Computed values

[r²SCAN+rVV10] amorphous SiO2 with 4.1 OH per nm², reaction O-H* + Ru(tmm)(CO)3 → O-Ru(CO)3(tmm·H)* (Ru(tmm)(CO)3 = tricarbonyl(trimethylenemethane)ruthenium) at a full inhibitor layer of butyl(dimethylamino)dimethylsilane (bound by SiMe2(nBu)(NMe2) + H* → SiC6H15* + C2H7N; 2.1 per nm²), less one molecule per cell,, 1.45 nm² cell (remark: not checked against measurements; from a constrained structure, not a true saddle; one patch of a glass that a learned potential made; the slab has a lower form): transition-state energy relative to the separated reactants = 0.65 eV, transition-state energy relative to the adsorbed state = 1.33 eV, ΔE‡ shift of the TS level by the inhibitor (inhibited − uninhibited, best site on each) = 0.48 eV